## Na4BaAs2 (R-3m, #166)
vdW-DF-cx results
minimum optical phonon frequency ω_min at the Γ point (imaginary modes negative): 65.12 1/cm